[SG4] PbSeSn₄Te₄ (I4mm, #107): cell volume per atom = 30.2 Å3/atom
[DFT (r2SCAN)] AsBiO₆RaSr (R3, #146): cell volume per atom = 14.4 Å3/atom